DFT results

Compound; Symmetry; Theory; Remark; Highest phonon wavenumber at q = 0 (without LO–TO splitting) [cm-1]
CdZn3S4; P-4m2; r2SCAN; without LO-TO splitting; 328